## gaseous SiF2(NEt2), name: (diethylamido)difluorosilicon
ωB97M-V without VV10//ωB97X-D3(BJ) results
μ$_{tot}$: 3.02 D

## isolated neutral Ba–W diatomic system, lowest-lying state found, central collision (b = 0), energy in the centre-of-mass frame
scalar-relativistic LDA results
remark: not checked against measurements; lacks spin-orbit coupling, which matters here
minimum internuclear distance at a collision energy of 1 eV: 1.980 angstrom
minimum internuclear distance at a collision energy of 3 eV: 1.893 angstrom
minimum internuclear distance at a collision energy of 10 eV: 1.729 angstrom
minimum internuclear distance at a collision energy of 30 eV: 1.526 angstrom
minimum internuclear distance at a collision energy of 100 eV: 1.258 angstrom

## silicon at a Σ3 (112)[1$\bar{1}$0] symmetrical tilt grain boundary in face-centered cubic copper, taking the place of copper atoms, 6.39 solute atoms per square nanometre
r²SCAN + Landauer transport results
remark: this method missed its lab check on pure metals' clean boundaries; may not be converged
Δγ$_{GB}$ (specific resistance change from the clean GB): 0.314 fΩ m²
resistance-area product: 0.419 fΩ m²
mean electron reflection probability: 32.1 %
areal Landauer conductance: 0.7654 ×10¹⁵ S/m²

## lone Bi atom on free-standing defective graphene with a two-atom vacancy
HSE06+rVV10 on r²SCAN+rVV10 geometries results
remark: the same calculation in r2SCAN+rVV10 missed its lab check
depth of the deepest binding site below the free-atom energy (positive if bound): 3.38 eV
penetration transition-state energy vs. free atom: -1.07 eV
most favorable site energy, adatom on the perfect sheet as reference: -3.18 eV
energy difference between the penetration transition state and an adatom on the pristine sheet, positive if the transition state is higher: -0.87 eV

## gas-phase reaction Ru(C2H5)Cp(CO)2 + Si(OH)(OSiH3)3 → RuCp(OH)(CO)2 + Si(OSiH3)3(CH2CH3), second reactant: a molecular model of a lone silanol; surface modeled: silica
transition-state theory with Eckart tunneling on r²SCAN-D4//ωB97X-D3(BJ) results
remark: not checked against measurements
common logarithm of the high-pressure limiting rate coefficient in cm³ molecule⁻¹ s⁻¹ at 100 °C: -51.3
common logarithm of the high-pressure limiting rate coefficient in cm³ molecule⁻¹ s⁻¹ at 200 °C: -44.3
common logarithm of the high-pressure limiting rate coefficient in cm³ molecule⁻¹ s⁻¹ at 300 °C: -39.7
common logarithm of the high-pressure limiting rate coefficient in cm³ molecule⁻¹ s⁻¹ at 400 °C: -36.4

## ScRh$_3$C [Pm$\bar{3}$m, No. 221], r2SCAN-relaxed structure
r²SCAN+SOC + Boltzmann transport with a constant mean free path results
remark: not checked against measurements; its Fermi surface is small, so slight doping could change this greatly
three-axis average of the transverse orbital MR at a field-mean free path product of 100 T nm: 2.3 %
three-axis average of the transverse orbital MR at a field-mean free path product of 1000 T nm: 110 %
longitudinal orbital magnetoresistance Δρ/ρ at Bℓ = 100 T nm, averaged over three axes: 0.23 %
longitudinal orbital magnetoresistance Δρ/ρ at Bℓ = 1000 T nm, averaged over three axes: 2.6 %

## 1T-IrTe$_2$
PBEsol + Boltzmann transport with electron-phonon scattering results
remark: the same calculation in r2SCAN missed its lab check on Hall coefficients for a constant mean free path; without dispersion, so weakly bound layers or chains may lie too far apart
ordinary low-field Hall coefficient R$_H$ for B ∥ a at 295 K (negative for electrons): -0.569 ×10⁻¹⁰ m³/C
normal Hall coefficient at 295 K in a weak magnetic field parallel to c (negative for n-type conduction): -1.60 ×10⁻¹⁰ m³/C
direction-averaged ordinary low-field Hall coefficient R$_H$ at 295 K (negative for electrons): -0.914 ×10⁻¹⁰ m³/C
Hall mobility μ$_H$ limited by electron-phonon scattering (T = 295 K, from orientationally averaged quantities): 2.7 cm²/(V s)

## β-Si$_3$N$_4$, complex of antisite Si on the N sublattice and a B atom occupying a Si lattice site, charge +2, C1 symmetry, local vibrational mode: the 2nd highest of 2, in a phonon gap
DFT (r2SCAN) results
remark: its lab check passed, but had no case like this; may lie within the host's longitudinal optical band
isotopic shift Δν in the harmonic approximation (¹⁰B relative to ¹¹B at the B atom of the defect): 3.6 1/cm

## H$_2$O⁺ + GaH$_2$ + 2e⁻ fragmentation channel of gas-phase GaH$_2$(OH$_2$) under electron impact
B2GP-PLYP-D3(BJ)//ωB97X-D3(BJ) results
remark: not checked against measurements
thermochemical reaction threshold ΔE(0 K): 12.85 eV

## ligand-transfer intermediate in the gas-phase reaction MoI$_4$ + Al(CH$_3$)$_2$Cl → MoClI$_3$ + Al(CH$_3$)$_2$I, multiplicity = 3, bonds present: both old and new
ωB97X-D3(BJ) results
S$_{rel}$ (298 K, 1 bar, separated reactants as zero): -170.6 J/(mol K)
sum of Hirshfeld charges on the atoms of the first reactant: 0.09 e
integrated spin density on the atoms of reactant 1: 1.94

## gaseous HfCl3(acac), name: (acetylacetonato)trichlorohafnium
B2GP-PLYP-D3(BJ)//ωB97X-D3(BJ) results
remark: not checked against measurements
VIE: 9.79 eV
adiabatic IP: 9.24 eV
vertical first electron affinity: 1.08 eV
adiabatic electron affinity E$_{ea}$: 1.63 eV
VDE of the anion: 2.08 eV

## gaseous Rh(dmae), name: (2-dimethylaminoethoxo)rhodium
ωB97M-V//ωB97X-D3(BJ) results
remark: a ground state's spin is unsure; spin-contaminated
singlet–triplet electronic energy gap (E$_T$ − E$_S$): 0.04 eV